Simulation summary

formula  case  theory  net moment [μB/atom]
(110) Heusler MnFe₂Ge surface  film 4.0 angstroms in thickness  HSE  2.49